First-principles data

## Mo2WTaN4 (space group No. 164)
r²SCAN-L results
volume: 10.3 Å^3/atom

## Ir2ZrSSe5 (space group No. 8)
SCAN results
D(E) averaged from about 0.2 eV below to about 0.2 eV above E_F: 0.470 states/eV per atom